Computed values

HfOZr4(010) surface in C2/c / r2SCAN / work function 3.7 eV
MgTe3Zn2 in Cc / G0W0 with spin-orbit coupling / calculated band gap 2.7 eV
B6Ba2CdO12 in R-3 / r2SCAN / formation energy -2.7 eV per atom
ClK2ORb in P4/mbm / r²SCAN+rVV10 / volume 27 Å³ per atom